Calculated properties

Calculations on a Li_Ir center in A15 Nb₃Ir (1 out of 8) with HSE yield a substitution energy of 4.1 eV.
Calculations on the (100) face of SrMgPt₂Sn (#119) (thickness t = 8.7 Å) with HSE yield a computed E_gap of 0.0 eV.
With r²SCAN, we obtain for Mg₈Si₃Ge (#221) a formation enthalpy of -0.2 eV per atom.
Calculations on an In_Sn center (next to 3 Br and 3 I) in Sn₃Br₂I₄ (#164) (1 out of 12) with TM (remark: doubtful: it includes the strain energy of another functional's geometry) yield a substitution energy of 0.5 eV.